DFT results

HSE06 on r²SCAN geometries predicts that an O atom (bonded to 1 In, 1 Ga and 1 Zn; 3.21 Å from the defect) at an O vacancy (charge 0; the missing O was bonded to 3 In; nearest metals In at 1.7 Å, In at 1.8 Å, In at 2.1 Å, Zn at 3.1 Å and In at 3.2 Å) in glassy InGaZnO$_4$ (remark: such values missed their lab check; a learned potential made the glass) has a ¹⁷O quadrupolar coupling constant C_Q of 4.71 MHz.
HSE06 on r²SCAN geometries predicts that an O atom (bonded to 2 Ga and 1 Zn at 1.84 to 2.02 Å) in a-InGaZnO (In:Ga:Zn = 2:2:1) (no defects, quench #3) (remark: such values missed their lab check; a learned potential made the glass) has a ¹⁷O quadrupolar coupling constant C_Q of 5.46 MHz.
LAK on r²SCAN geometries gives an O atom (bonded to 4 In; 2.62 Å from the defect) at interstitial H (charge +1; as a hydroxyl; nearest metals In at 2.4 Å, In at 2.5 Å, In at 2.6 Å, In at 2.8 Å and In at 3.3 Å) in amorphous InZnO_x (In/Zn = 5/1) (remark: such values missed their lab check; a learned potential made the glass) a ¹⁷O quadrupolar coupling constant C_Q of 1.43 MHz.
LAK on r²SCAN geometries predicts that an O atom (bonded to 3 Ga; 3.77 Å from the defect) at interstitial H (charge -1; as H on metal; nearest metals Ga at 1.7 Å, Ga at 2.0 Å, Ga at 2.2 Å, Ga at 2.7 Å and Ga at 2.9 Å) in amorphous GaZnO_x (Ga/Zn = 5/1) (remark: such values missed their lab check; a learned potential made the glass; usually not the lowest form at this charge) has a ¹⁷O quadrupolar coupling constant C_Q of 4.95 MHz.